DFT results

Y3Si5 on ZnS(110) by r2SCAN => γ_int -0.312 J/m2
Pd5InTe2 [I4/mmm] by r2SCAN => modulus of rigidity 21 GPa, Young's modulus (Y) 53 GPa
TiO2 (101) [I4_1/amd] on a MgSc2S4 (110) [Fd-3m] substrate by r²SCAN+rVV10 => work of separation (WoS) 0.792 J/m2, shortest interfacial contact distance 2.06 Å, interface dipole (ID) 0.0233 eV
Fm-3m LiF(100) on Fm-3m LiI(100), fit 2 by r²SCAN+rVV10 with HSE06 band edges => E_v(film) - E_v(substrate) -4.24 eV, E_c(film) - E_c(substrate) 2.65 eV
CuAlTe2 (110) [I-42d] on a BN (110) [F-43m] substrate by r²SCAN+rVV10 with HSE06 band edges => E_v(film) - E_v(substrate) 2.34 eV, E_c(film) - E_c(substrate) -1.34 eV
6H SiC (0001)B on a BaI2 (001) [Pnma] substrate by r²SCAN+rVV10 => shortest interfacial contact distance 2.19 Å
Al (111) [Fm-3m] on a Sm2O2S (01-11) [P-3m1] substrate by r²SCAN+rVV10 (remark: this method failed a lab check: work of separation) => work of separation (WoS) 0.896 J/m2
Cd (0001) [P6_3/mmc] on an Al (111) [Fm-3m] substrate by r²SCAN+rVV10 => work of separation (WoS) 1.02 J/m2, shortest interfacial contact distance 2.91 Å, contact potential V_c -0.242 eV